Calculated properties

Within DFT-PBEsol, Ge$_\text{Co}$ in B2 cobalt aluminide (on 1 of 16 sublattice sites) is found to have an electronic density of states near the Fermi level (within about 0.4 eV) of 0.545 states/eV per atom, a spin polarization near E$_F$ of 2.53 %, a total spin magnetic moment of the cell of 0.957 μ_B and a largest single-site spin moment (m$_{max}$) of 0.111 μ_B. Within DFT-PBEsol, Va$_\text{Al}^{0}$ (site 3 of 3) in Ga$_2$Al$_5$P$_7$ [Imm2] (supercell size: 28 atoms) is found to have an average outward displacement of the defect's nearest neighbors of -0.124 Å and a maximum host-atom displacement of 0.247 Å. A neutral Sn-on-Ge antisite (site 6 of 7) in SnGe13 [Imm2] (28-atom cell, Ge-rich) was studied in SCAN (remark: doubtful: it includes the strain energy of another functional's geometry), where its defect formation enthalpy ΔH$_f$ equals 0.01 eV. Within DFT-r2SCAN, Ti$_5$VPb$_2$O [Cm] is found to have a nearest-neighbor distance averaged over Ti atoms of 2.104 Å and a nearest-neighbor distance averaged over V atoms of 2.034 Å. Ca$_2$Zn$_3$ [Immm] was studied in DFT-HSE06, where its incompressibility equals 39 GPa. Within DFT-PBEsol, a neutral Cr vacancy (8-fold site) in Cr8Ru [I4/mmm] (27-atom cell) is found to have an electronic density of states near the Fermi level (within about 0.4 eV) of 0.945 states/eV per atom. Within DFT-r2SCAN, a neutral Ga vacancy in Sc3Rh2PdGa3 [P31m] (27-atom cell) is found to have an average outward displacement of the defect's nearest neighbors of -0.016 Å and a maximum host-atom displacement of 0.286 Å. ordered ScCu$_2$Al$_{2.5}$Ga$_{0.5}$ [Cmmm] was studied in optB86b-vdW, where its electronic density of states near the Fermi level (within about 0.4 eV) equals 0.312 states/eV per atom. In$_\text{Ge}$ in BaNi$_3$Ge$_2$ [P6$_3$/mmc] (on 1 of 12 sublattice sites) was studied in PET-OMat-S (machine-learned potential), where its substitution energy equals 0.91 eV. Co$_3$PdNi$_2$ [P4/mmm] was studied in DFT-r2SCAN, where its calculated VBM–CBM gap equals 0.00 eV. Within DFT-PBEsol, a (11$\bar{2}$0)-oriented surface of PtFeO$_2$ [R$\bar{3}$m] (5.6 Å slab) (remark: doubtful) is found to have a γ$_{surf}$ of 1.50 J m-2. Within DFT-PBEsol, Ca$_2$WO$_3$F$_4$ [Cc] is found to have an average bond length from Ca to its 10 closest atoms of 2.711 Å. CoNi2Se4 [C2/m] was studied in MACE-MPA-0 (machine-learned potential), where its formation energy per atom equals -0.28 eV/atom. Ba$_3$Mg$_2$ [P4/mmm] was studied in DFT (LDA), where its electronic density of states near the Fermi level (within about 0.2 eV) equals 1.105 states/eV per atom. Within DFT-HSE06, a neutral O interstitial in NbPtB [Cmcm] (30-atom cell) is found to have an electronic density of states near the Fermi level (within about 0.4 eV) of 0.279 states/eV per atom. Sc6Ru5Co [Immm] was studied in MACE-MPA-0 (machine-learned potential), where its formation energy per atom equals -0.52 eV/atom. Within DFT-r2SCAN, a (110)-oriented surface of TiMnFeAl [F$\bar{4}$3m] (8.2 Å slab) (remark: doubtful) is found to have an electronic density of states near the Fermi level (within about 0.2 eV) of 0.716 states/eV per atom, a spin polarization near E$_F$ of -7.30 % and a largest single-site spin moment (m$_{max}$) of 3.390 μ_B. Y$_3$Ru$_2$Zn [P4/mmm] was studied in DFT-r2SCAN, where its unit cell dimension a equals 3.426 Å, its length of lattice vector c equals 10.56 Å, its mass density equals 7.156 g cm⁻³, its nearest-neighbor distance averaged over all atoms equals 2.951 Å and its shortest interatomic distance equals 2.906 Å. Within PET-OMat-S (machine-learned potential), Ti$_3$W$_3$Al$_2$C$_4$ [P3m1] is found to have a c$_{44}$ of 132.4 GPa and an isotropic Poisson ratio (VRH) of 0.249. Within DFT-r2SCAN, a neutral In vacancy in In2AsBi [P-4m2] (32-atom cell) is found to have an average outward displacement of the defect's nearest neighbors of -0.395 Å and a maximum host-atom displacement of 0.603 Å. Within DFT-r2SCAN, Ge substituting for P (site 1 of 3) in Ga2Al6N5P3 [Cm] (1 in 9) is found to have an electronic density of states near the Fermi level (within about 0.4 eV) of 0.086 states/eV per atom. Within PBEsol+DMFT, W$_\text{V}$ in NiVO$_4$ [Imma] (on 1 of 6 sublattice sites) is found to have a maximum PM-phase persistent d-shell moment of 1.466 μ_B and a largest unscreened (instantaneous) d-shell local moment of 1.650 μ_B. A neutral Ga vacancy in GaS [Pnnm] (64-atom cell, S-rich) was studied in DFT-r2SCAN, where its defect formation enthalpy ΔH$_f$ equals 1.82 eV. Within DFT-r2SCAN, Va$_\text{Te}^{0}$ (site 2 of 2) in Cd$_3$S$_2$Te [Cm] (36-atom cell, chemical potentials of the pure elements) is found to have a defect formation enthalpy ΔH$_f$ of 2.43 eV.